First-principles data

According to the learned potential PET-OMATPES, at its own relaxed structure and not DFT's, B1 Lu1 Ni2 [Pnma, no. 62] has a volume by a learned potential of 12.05 Å³ per atom, a formation energy by a learned potential of -0.484 eV per atom and an energy above rivals by a learned potential of 114 meV per atom.